LDA predicts that CdGa4As4Te (No. 160) (remark: doubtful: it includes the strain energy of another functional's geometry) has a formation enthalpy of -0.26 eV/atom. r²SCAN gives Ga2AlN3 (No. 156) (-1.5% uniaxial strain along [0001]) an atomic volume of 11.0 Å3/atom.